monoclinic SrHf(AsO4)2 [C2/m] | HSE | calculated smallest direct gap 5.89 eV | calculated band gap in the presence of spin-orbit coupling 5.87 eV | calculated minimum vertical band gap in the presence of SOC 5.89 eV
Cs2Li3Br5 [C2/m] | r²SCAN+rVV10 | calculated smallest direct gap 5.13 eV
C4H6N2O4S [P-1] | HSE | calculated smallest direct gap 3.89 eV | calculated band gap in the presence of spin-orbit coupling 3.87 eV
KLiReBr6 [P-31c] | r²SCAN+rVV10 | calculated smallest direct gap 1.91 eV | calculated band gap in the presence of spin-orbit coupling 1.63 eV
triclinic C11H14AuCl4NOS [P-1] | HSE | calculated smallest direct gap 2.86 eV | calculated band gap in the presence of spin-orbit coupling 2.90 eV | calculated minimum vertical band gap in the presence of SOC 2.92 eV
tetragonal CdS [I4/m] | HSE | calculated smallest direct gap 2.32 eV | calculated band gap in the presence of spin-orbit coupling 2.32 eV; vs experimental value: CdS (greenockite, P63mc): band gap = 2.4 eV; CdS (phase not stated): band gap = 2.4 eV (direct, bulk)
triclinic KGaSi3O8 [P-1] | HSE | calculated smallest direct gap 6.56 eV | calculated band gap in the presence of spin-orbit coupling 6.52 eV
orthorhombic Na4AgCl5 [Immm] | HSE | calculated smallest direct gap 4.68 eV | calculated band gap in the presence of spin-orbit coupling 4.23 eV